Simulation summary

GGA-PBEsol predicts that Zr diffusion along the Σ13 (320)[001] symmetric tilt grain boundary in fcc Cu (remark: the same calculation in r2SCAN missed its lab check; may depend on the cell's width) has a zirconium interstitial or interstitialcy migration barrier in the [2-30] direction of 2.28 eV.